The reaction O-H* + Ru(acac)2(CO)2 → O-Ru(acac)(CO)2* + Hacac (Ru(acac)2(CO)2 = bis(acetylacetonato)dicarbonylruthenium) at a full inhibitor layer of acetic acid (bound by AcOH + OH* → C2H3O2* + H2O; 3.4 per nm²) on amorphous SiO$_{2}$ surface bearing 4.1 OH groups per nm² (cell footprint 1.45 nm², gas pressure set to 10 Pa) was studied in transition-state theory on ωB97M-V//r2SCAN+rVV10 (remark: not checked against measurements; crowded by its periodic images; from a constrained structure, not a true saddle; one patch of a glass that a learned potential made; other bonds change too; the slab has a lower form; with estimated vibrations), where its log k (base 10, k in s⁻¹) for the surface reaction from the adsorbed state at 250 °C equals -10.2.
The reaction Mo(NMe2)4 → Mo(NMe2)3* + NMe2* (with one of the surface's OH pulled off it and onto the Mo in the product's settled form, so that the unit has no bond to the surface; Mo(NMe2)4 = tetrakis(dimethylamido)molybdenum) on amorphous Al$_{2}$O$_{3}$ surface bearing 7.2 OH groups per nm² (cell footprint 1.11 nm², gas pressure set to 10 Pa) was studied in transition-state theory on HSE06-D3(BJ)//r2SCAN+rVV10 (remark: r2SCAN+rVV10 missed its lab check on sticking probabilities; a higher saddle may lie on the way; a lower, reacted state exists; a structure isn't fully relaxed; crowded by its periodic images; one patch of a glass that a learned potential made; other bonds change too; the slab has a lower form; with estimated vibrations), where its log k (base 10, k in s⁻¹) for the surface reaction from the adsorbed state at 250 °C equals 0.5.
Within transition-state theory on optB88-vdW//r2SCAN+rVV10, the reaction BuSH → SBu* + H* (by S-H scission; BuSH = butanethiol) on a-WO$_{3}$ surface (4.1 OH nm⁻²) representing the native oxide of tungsten (cell footprint 1.46 nm², gas pressure set to 10 Pa) (remark: r2SCAN+rVV10 missed its lab check on sticking probabilities; one patch of a glass that a learned potential made; with estimated vibrations) is found to have a log k (base 10, k in s⁻¹) for the surface reaction from the adsorbed state at 250 °C of 1.2.
The reaction Mo(NMe2)4 → Mo(NMe2)3* + NMe2* (Mo(NMe2)4 = tetrakis(dimethylamido)molybdenum) at a full inhibitor layer of aniline (bound by aniline → C6H6N* + ½ H2; 2.0 per nm²) on bare W(110) slab (cell footprint 1.48 nm², gas pressure set to 10 Pa) was studied in transition-state theory on optB88-vdW//r2SCAN+rVV10 (remark: not checked against measurements; its electronic state is in doubt; with estimated vibrations), where its log k (base 10, k in s⁻¹) for the surface reaction from the adsorbed state at 250 °C equals -11.7.
Within transition-state theory on HSE06-D3(BJ)//r2SCAN+rVV10, the reaction N-H* + Ru(EtCp)(NC4H4) → N-Ru(EtCp)* + pyrrole (Ru(EtCp)(NC4H4) = (ethylcyclopentadienyl)(pyrrolyl)ruthenium) on β-Si$_{3}$N$_{4}$(0001) surface with OH and NH densities of 6.0 and 6.0 nm⁻², respectively (cell footprint 1.50 nm², gas pressure set to 10 Pa) (remark: r2SCAN+rVV10 missed its lab check on sticking probabilities; a higher saddle may lie on the way; other bonds change too; the saddle may be that of another motion; the slab has a lower form; with estimated vibrations) is found to have a log k (base 10, k in s⁻¹) for the surface reaction from the adsorbed state at 250 °C of -0.4.
The reaction RuO4 → RuO3* + O* at a full inhibitor layer of HCOOH (bound by HCOOH → CHO2* + ½ H2; 5.6 per nm²) on TiN (100), bare (cell footprint 1.78 nm², gas pressure set to 10 Pa) was studied in transition-state theory on rev-vdW-DF2//r2SCAN+rVV10 (remark: not checked against measurements; its electronic state is in doubt; the adsorbed precursor is ionized, so this holds only at about one per cell; with estimated vibrations), where its log k (base 10, k in s⁻¹) for the surface reaction from the adsorbed state at 250 °C equals 1.4.
Within transition-state theory on optB88-vdW//r2SCAN+rVV10, the reaction [C2H3N3]* + Ru(tmm)(CO)3 → [C2H3N3]Ru(tmm)(CO)2* + CO (Ru(tmm)(CO)3 = tricarbonyl(trimethylenemethane)ruthenium) at a full inhibitor layer of 1,2,4-triazole (bound by triazole → C2H3N3*; 3.8 per nm²) on bare Ru(0001) (1.57 nm² cell, gas at 10 Pa) (remark: not checked against measurements; from a constrained structure, not a true saddle; with estimated vibrations) is found to have a log k (base 10, k in s⁻¹) for the surface reaction from the adsorbed state at 250 °C of -3.1.
Within transition-state theory on rev-vdW-DF2//r2SCAN+rVV10, the reaction MoOCl4 → MoOCl3* + Cl* at a full inhibitor layer of aniline (bound by aniline → C6H6N* + ½ H2; 2.6 per nm²) on bare Mo(110) slab (cell footprint 1.54 nm², gas pressure set to 10 Pa) (remark: not checked against measurements; each molecule is taken to wait as the bound ion; from a constrained structure, not a true saddle; the adsorbed precursor is ionized, so this holds only at about one per cell; the inhibitors move aside, over an unknown barrier; the top may be a constrained point on the way into the layer; with estimated vibrations) is found to have a log k (base 10, k in s⁻¹) for the surface reaction from the adsorbed state at 400 °C of -3.9.
The reaction O-H* + PCl3 → O-PCl2* + HCl on amorphous HfO$_{2}$ surface bearing 6.7 OH groups per nm² (cell footprint 1.19 nm², gas pressure set to 10 Pa) was studied in transition-state theory on rev-vdW-DF2//r2SCAN+rVV10 (remark: this method missed its lab check on sticking probabilities; one patch of a glass that a learned potential made; other bonds change too; with estimated vibrations), where its log k (base 10, k in s⁻¹) for the surface reaction from the adsorbed state at 250 °C equals 6.9.
Within transition-state theory on optB88-vdW//r2SCAN+rVV10, the reaction Si-H* + MoO2Br2 → Si-(MoO2Br2·H)* on Si(100)-(2×1), with one H on each dimer atom (1.18 nm² cell, gas at 10 Pa) (remark: r2SCAN+rVV10 missed its lab check on sticking probabilities; with estimated vibrations) is found to have a log k (base 10, k in s⁻¹) for the surface reaction from the adsorbed state at 250 °C of 4.9.
Within transition-state theory on optB88-vdW//r2SCAN+rVV10, the reaction MoOF4 → MoF4* + O* on bare Co(0001) slab (cell footprint 0.84 nm², gas pressure set to 10 Pa) (remark: r2SCAN+rVV10 missed its lab check on sticking probabilities; a higher saddle may lie on the way; a lower path may exist; a structure isn't fully relaxed; the adsorbed molecule has a nearly broken bond; with estimated vibrations) is found to have a log k (base 10, k in s⁻¹) for the surface reaction from the adsorbed state at 250 °C of 5.8.
Within transition-state theory on ωB97M-V//r2SCAN+rVV10, the reaction Hf(NMe2)4 → HfC8H24N4(H2)* (in which the surface's O-H bond parts, with what it took from the surface in brackets; Hf(NMe2)4 = tetrakis(dimethylamido)hafnium) at a full inhibitor layer of bis(dimethylamino)dimethylsilane (bound by SiMe2(NMe2)2 + H* → SiC4H12N* + C2H7N; 3.1 per nm²), less one molecule per cell, on amorphous Ta$_{2}$O$_{5}$ surface bearing 4.7 OH groups per nm² (cell footprint 1.27 nm², gas pressure set to 10 Pa) (remark: not checked against measurements; a lower path may exist; from a constrained structure, not a true saddle; one patch of a glass that a learned potential made; the slab has a lower form; with estimated vibrations) is found to have a log k (base 10, k in s⁻¹) for the surface reaction from the adsorbed state at 250 °C of 0.0.
Within transition-state theory on optB88-vdW//r2SCAN+rVV10, the reaction O-H* + Ru(EtCp)(dmpd) → O-Ru(dmpd)* + EtCpH (Ru(EtCp)(dmpd) = (2,4-dimethylpentadienyl)(ethylcyclopentadienyl)ruthenium) on amorphous TiO$_{2}$ surface bearing 4.1 OH groups per nm² (cell footprint 1.46 nm², gas pressure set to 10 Pa) (remark: r2SCAN+rVV10 missed its lab check on sticking probabilities; one patch of a glass that a learned potential made; with estimated vibrations) is found to have a log k (base 10, k in s⁻¹) for the surface reaction from the adsorbed state at 250 °C of -2.6.
The reaction Ru(C5H5)* + H2 → RuH* + CpH on hydroxylated monoclinic ZrO2(-111), with 4.5 bridging OH per nm², carrying the product of O-H* + RuCp2 → O-Ru(C5H5)* + CpH (cell footprint 1.33 nm², gas pressure set to 10 Pa) was studied in transition-state theory on ωB97M-V//r2SCAN+rVV10 (remark: not checked against measurements; a lower path may exist; the precursor's own reaction is doubtful; with estimated vibrations), where its log k (base 10, k in s⁻¹) for the surface reaction from the adsorbed state at 250 °C equals -11.9.
The reaction [C4H9S]* + HfCp(NMe2)3 → NMe2* + [C4H9S]Hf(C5H5)(NMe2)2* (HfCp(NMe2)3 = (cyclopentadienyl)tris(dimethylamido)hafnium) at a full inhibitor layer of diethyl sulfide (bound by Et2S → C4H9S* + ½ H2; 2.7 per nm²), less one molecule per cell, on bare Cu(111) slab (cell footprint 1.48 nm², gas pressure set to 10 Pa) was studied in transition-state theory on optB88-vdW//r2SCAN+rVV10 (remark: not checked against measurements; an unconfirmed saddle; with estimated vibrations), where its log k (base 10, k in s⁻¹) for the surface reaction from the adsorbed state at 250 °C equals -7.2.
Within transition-state theory on HSE06-D3(BJ)//r2SCAN+rVV10, the reaction RuCpEt(CO)2 → Ru(C5H5)(CO)2* + Et* (RuCpEt(CO)2 = dicarbonyl(cyclopentadienyl)(ethyl)ruthenium) on Cu2O(100) with 5.6 bridging OH per nm² (a model of copper's native oxide) (1.43 nm² cell, gas at 10 Pa) (remark: r2SCAN+rVV10 missed its lab check on sticking probabilities; the saddle covers only part of the step; with estimated vibrations) is found to have a log k (base 10, k in s⁻¹) for the surface reaction from the adsorbed state at 250 °C of -5.2.